First-principles data

According to r2SCAN, Ag on Zr's site in amorphous Cu50Zr50 (mean over sites) (remark: this method missed its lab check; a learned potential made the glass; only 1 site gave a value; sites were chosen for an easy hop of the host's atom) has an excess activation energy of vacancy-mediated hopping over Zr's own (hop barrier difference less vacancy binding) of 0.39 eV.